{"compound": "OH-covered SiO2 (0001) surface (α-quartz model) with 9.7 silanediol-type hydroxyls per nm², counted as OH", "system": "etch step (*O)2Si(OH)2 + HF(g) → (*O)2SiF(OH) + H2O(g) (HF replacing OH, with a neighbouring group of the surface as the proton's relay), 1.44 nm² cell", "method": "HSE06-D3(BJ)//r2SCAN+rVV10", "remark": "not checked against measurements", "adsorption energy before reaction (negative if bound) [eV]": -0.55, "reaction energy (from the separated reactants to the separated products) [eV]": -0.07, "reaction energy (from the separated reactants to the adsorbed products, before desorption) [eV]": -0.37, "desorption energy of the gaseous product [eV]": 0.31}
{"compound": "(111)-oriented silicon in which every top surface atom carries one H atom", "system": "etch step (*Si)3Si• + CF4(g) → (*Si)3SiF + CF3(g) (the dangling bond taking F from CF4), 1.15 nm² cell", "method": "HSE06-D3(BJ)//r2SCAN+rVV10", "remark": "not checked against measurements", "adsorption energy before reaction (negative if bound) [eV]": -0.12, "reaction energy (from the separated reactants to the separated products) [eV]": -0.14, "reaction energy (from the separated reactants to the adsorbed products, before desorption) [eV]": -0.29, "desorption energy of the gaseous product [eV]": 0.14}